First-principles data

[HISS] Rb2MnHgCl6 (Fm-3m), (100) surface, 7.2 Å film (remark: not the ground state; doubtful: the run may have ended in a false, metastable or unconverged electronic or spin state): calculated Eg = 1.0 eV
[HSE] (110) Pd5TaZn4 surface (No. 123), 6.0 Å thick: calculated Eg = 0.0 eV
[HISS] (100) FH2K3 surface (No. 71), 9.7 Å thick: calculated Eg = 3.9 eV
[HSE] (110) PdRhSc2 surface (No. 123), 9.0 Å thick: calculated Eg = 0.0 eV
[HSE] (001) Cu2RhSe4 surface (No. 10), 17.1 Å thick: calculated Eg = 0.0 eV
[r²SCAN] (11-20) Cd2HgSe2Te surface (No. 156), 8.8 Å thick: calculated Eg = 1.4 eV
[r²SCAN] (11-20) Ag2Ca2Ge2La surface (No. 166), 11.4 Å thick: calculated Eg = 0.0 eV
[r²SCAN] (100) AlTi2 surface (No. 62), 10.2 Å thick: calculated Eg = 0.0 eV
[HSEsol] Au2Ag7Ga2 (C2/m), (010) surface, 8.0 Å film: calculated Eg = 0.0 eV
[HSE] Sc6Al2O (Fm-3m), (111) surface, 20.2 Å film: calculated Eg = 0.0 eV
[HSE] N6TaTi5 (No. 12): calculated Eg = 0.0 eV
[HSE] InTe4Tl7 (No. 156): calculated Eg = 0.3 eV
[HSE] (001) Al2GeMn surface (No. 63), 11.8 Å thick: calculated Eg = 0.0 eV
[HSE] (001) CoNb2Si2 surface (No. 12), 15.9 Å thick: calculated Eg = 0.0 eV
[HSE] (110) Cu2Se4SnTl2 surface (No. 42), 16.0 Å thick (remark: doubtful: the cells may differ in a second way, such as a distortion that only some of them made, so their differences needn't come from the stated change): calculated Eg = 1.5 eV
[HSE] (100) AgAl surface (No. 129), 8.6 Å thick: calculated Eg = 0.0 eV
[HISS] As2Ca2Ra (No. 164): calculated Eg = 2.3 eV
[HISS] (100) Fe2Ir surface (No. 12), 4.2 Å thick: calculated Eg = 0.0 eV
[HSE12] In2Po5 (No. 12), two-dimensional crystal, 2 monolayers: calculated Eg = 1.3 eV
[r²SCAN] Ti3Au4 (I4/mmm), (100) surface, 8.4 Å film: calculated Eg = 0.0 eV
[r²SCAN] BrHSTl2, (100) thin film, about 12 Å thick, orientation given in the ordered crystal's axes, with cesium in place of the outermost thallium: calculated Eg = 2.4 eV
[HSE] Al3Zn, (110) thin film, approximately 8 Å thick, {100} in cubic notation, with gallium replacing the outermost aluminum: calculated Eg = 0.0 eV
[mBEEF] Sr2LaMg3Pd6Hg3 (F222): calculated Eg = 0.0 eV
[r2SCAN+D3(BJ)-ATM+SOC] (100) CsGaP surface (No. 71), 5.8 Å thick (remark: doubtful: the run may have ended in a false, metastable or unconverged electronic or spin state): calculated Eg = 0.0 eV
[HSE] (110) Hf2MoPd surface (No. 225), 4.6 Å thick: calculated Eg = 0.0 eV
[HSEsol] Ba8S7O (P-3m1): calculated Eg = 2.6 eV
[HSE] (11-20) CoF6Rh surface (No. 148), 12.4 Å thick: calculated Eg = 1.2 eV
[HSE] GaNi2P, (010) thin film, thickness: approx. 8 Å, indexing: ordered cell: calculated Eg = 0.0 eV
[r²SCAN] AgCu9 (No. 123): calculated Eg = 0.0 eV
[HSE] Ir2Pd3 (No. 166): calculated Eg = 0.0 eV
[r²SCAN] ZrIn2Al (I4/mmm): calculated Eg = 0.0 eV
[LDA] (100) AsGaMg surface (No. 5), 11.1 Å thick (remark: doubtful: the gap is so narrow that the bands may be crossed or inverted): calculated Eg = 0.1 eV